compound; space group; case; theory; result
MgGa6Al; P4/mmm; at 7.5 GPa; PET-OMat-S (machine-learned potential); V/N 16 Å^3/atom
Co₅GaAl₄; P4/mmm; -; PBEsol; ΔH_f -0.6 eV/atom